Calculated properties

Task: estimate the MACE-MPA-0 (machine-learned potential) result for YLuAl2O6 (I-42m) (remark: without LO-TO splitting).
Answer: highest zone-center phonon frequency 788 cm⁻¹

Q: What does GLLB-SC give for TaScPb₂O₆ (P4/mmm, No. 123) (remark: doubtful)?
A: The mean electron effective mass is 0.59 electron masses.

Q: What does GGA-PBE give for Hf₂CSi (Pmmn, No. 59) (at 6 GPa)?
A: The calculated band gap is 0.00 eV.

Task: estimate the PBE+D3 result for Li2Sn2C3 (R3m) (at 4 GPa).
Answer: density of states within about 0.2 eV of the Fermi level 0.324 states/eV per atom